Simulation summary

cubic SrCaAgIn (#216) by DFT-r2SCAN -> Ag 4d electron count per atom (filled states) 9.9, occupied Ag 4d band center relative to the Fermi level -4.52 eV, In 5s electron count per atom (filled states) 1.6, occupied In 5s band center relative to the Fermi level -5.18 eV, In 5p electron count per atom (filled states) 3.3, occupied In 5p band center relative to the Fermi level -1.02 eV
V2CrAs4 (C2/m) by DFT-r2SCAN -> V 3d electron count per atom (filled states) 3.9, occupied V 3d band center relative to the Fermi level -2.09 eV, Cr 3d electron count per atom (filled states) 5.0, occupied Cr 3d band center relative to the Fermi level -2.44 eV, As 4s electron count per atom (filled states) 1.7, occupied As 4s band center relative to the Fermi level -11.12 eV
Tl3RuBr2F6 (C2/m) by DFT-r2SCAN -> Br 4p electron count per atom (filled states) 5.3, occupied Br 4p band center relative to the Fermi level -1.63 eV, F 2p electron count per atom (filled states) 5.5, occupied F 2p band center relative to the Fermi level -4.97 eV
Ba4ScU3O12 (C2/m) by r2SCAN+U -> Ba 5p electron count per atom (filled states) 5.9, occupied Ba 5p band center relative to the valence band maximum -13.68 eV, Sc 3d electron count per atom (filled states) 1.2, occupied Sc 3d band center relative to the valence band maximum -4.58 eV, U 6d electron count per atom (filled states) 1.5, occupied U 6d band center relative to the valence band maximum -5.44 eV
tetragonal ScSnMoO6 (#102) by r2SCAN+U -> Mo 4d electron count per atom (filled states) 3.4, occupied Mo 4d band center relative to the valence band maximum -4.05 eV, O 2p electron count per atom (filled states) 4.9, occupied O 2p band center relative to the valence band maximum -3.00 eV
monoclinic Nb3S4 (#12) by DFT-r2SCAN -> Nb 4d electron count per atom (filled states) 4.1, occupied Nb 4d band center relative to the Fermi level -3.03 eV, S 3p electron count per atom (filled states) 4.5, occupied S 3p band center relative to the Fermi level -4.48 eV
MoGa5 (P6322) by DFT-r2SCAN -> Mo 4d electron count per atom (filled states) 5.6, occupied Mo 4d band center relative to the Fermi level -2.16 eV, Ga 4s electron count per atom (filled states) 1.0, occupied Ga 4s band center relative to the Fermi level -6.28 eV, Ga 4p electron count per atom (filled states) 1.9, occupied Ga 4p band center relative to the Fermi level -4.64 eV
C2H8N8O6Sr (C2/c) by r2SCAN+rVV10 -> H 1s electron count per atom (filled states) 0.4, occupied H 1s band center relative to the valence band maximum -7.00 eV
orthorhombic Y3AsSe6 (#36) by r2SCAN+rVV10 -> Y 4d electron count per atom (filled states) 1.8, As 4s electron count per atom (filled states) 1.9, occupied As 4s band center relative to the valence band maximum -10.24 eV, As 4p electron count per atom (filled states) 2.7, Se 4p electron count per atom (filled states) 4.6, occupied Se 4p band center relative to the valence band maximum -2.19 eV
orthorhombic Ce2HfNbN5 (#36) by DFT-r2SCAN -> Ce 5d electron count per atom (filled states) 1.5, occupied Ce 5d band center relative to the Fermi level -3.89 eV, Ce 4f electron count per atom (filled states) 1.1, occupied Ce 4f band center relative to the Fermi level -0.91 eV, Hf 5d electron count per atom (filled states) 2.0, occupied Hf 5d band center relative to the Fermi level -4.22 eV
monoclinic Cs3AcPu2S6 (#12) by r2SCAN+rVV10 -> Pu 5f electron count per atom (filled states) 5.3, occupied Pu 5f band center relative to the valence band maximum -0.62 eV, S 3p electron count per atom (filled states) 4.8, occupied S 3p band center relative to the valence band maximum -2.56 eV
hexagonal ZrV6P4 (#187) by DFT-r2SCAN -> Zr 4d electron count per atom (filled states) 3.2, occupied Zr 4d band center relative to the Fermi level -3.00 eV, V 3d electron count per atom (filled states) 4.1, occupied V 3d band center relative to the Fermi level -2.13 eV, P 3p electron count per atom (filled states) 3.7, occupied P 3p band center relative to the Fermi level -4.75 eV
Ta (P-421m) by DFT-r2SCAN -> Ta 5d electron count per atom (filled states) 4.0, occupied Ta 5d band center relative to the Fermi level -1.82 eV
cubic CaYMgGa (#216) by DFT-r2SCAN -> Y 4d electron count per atom (filled states) 2.4, occupied Y 4d band center relative to the Fermi level -1.67 eV, Ga 4s electron count per atom (filled states) 1.4, occupied Ga 4s band center relative to the Fermi level -6.19 eV, Ga 4p electron count per atom (filled states) 3.1, occupied Ga 4p band center relative to the Fermi level -1.78 eV
orthorhombic Ba4ZnIr2O10 (#36) by DFT-r2SCAN -> O 2p electron count per atom (filled states) 5.1, occupied O 2p band center relative to the valence band maximum -3.38 eV
orthorhombic CaPbO3 (#62) by DFT-r2SCAN -> Pb 6s electron count per atom (filled states) 0.9, occupied Pb 6s band center relative to the valence band maximum -6.68 eV, Pb 6p electron count per atom (filled states) 0.9, occupied Pb 6p band center relative to the valence band maximum -2.95 eV, O 2p electron count per atom (filled states) 5.1, occupied O 2p band center relative to the valence band maximum -1.46 eV
tetragonal Sc3RuPt2 (#123) by DFT-r2SCAN -> Sc 3d electron count per atom (filled states) 1.8, occupied Sc 3d band center relative to the Fermi level -2.76 eV, Ru 4d electron count per atom (filled states) 7.5, occupied Ru 4d band center relative to the Fermi level -2.17 eV, Pt 5d electron count per atom (filled states) 9.0, occupied Pt 5d band center relative to the Fermi level -3.95 eV
tetragonal NbNiIrAl (#119) by DFT-r2SCAN -> Nb 4d electron count per atom (filled states) 4.3, occupied Nb 4d band center relative to the Fermi level -3.42 eV, Ni 3d electron count per atom (filled states) 8.8, occupied Ni 3d band center relative to the Fermi level -2.48 eV, Ir 5d electron count per atom (filled states) 8.0, occupied Ir 5d band center relative to the Fermi level -3.79 eV
monoclinic Ti6C3ON2 (#12) by DFT-r2SCAN -> N 2p electron count per atom (filled states) 4.2, occupied N 2p band center relative to the Fermi level -5.10 eV
triclinic H5As3O10 (#2) by r2SCAN+rVV10 -> O 2p electron count per atom (filled states) 4.9, occupied O 2p band center relative to the valence band maximum -2.57 eV
tetragonal Y2MnNi3Ga4 (#115) by DFT-r2SCAN -> Ga 4s electron count per atom (filled states) 1.2, occupied Ga 4s band center relative to the Fermi level -6.75 eV, Ga 4p electron count per atom (filled states) 2.5, occupied Ga 4p band center relative to the Fermi level -2.79 eV
cubic Nb6CrGa (#200) by DFT-r2SCAN -> Ga 4p electron count per atom (filled states) 2.4, occupied Ga 4p band center relative to the Fermi level -2.65 eV
trigonal Cr3TeBr7 (#156) by r2SCAN+U+rVV10 -> Cr 3d electron count per atom (filled states) 4.6, occupied Cr 3d band center relative to the valence band maximum -2.15 eV, Te 5s electron count per atom (filled states) 1.8, occupied Te 5s band center relative to the valence band maximum -10.02 eV, Te 5p electron count per atom (filled states) 4.2, occupied Te 5p band center relative to the valence band maximum -1.37 eV
orthorhombic K2UAs2O9 (#59) by DFT-r2SCAN -> As 4s electron count per atom (filled states) 0.5, occupied As 4s band center relative to the valence band maximum -8.12 eV, As 4p electron count per atom (filled states) 1.2, occupied As 4p band center relative to the valence band maximum -4.35 eV, O 2p electron count per atom (filled states) 4.8, occupied O 2p band center relative to the valence band maximum -2.08 eV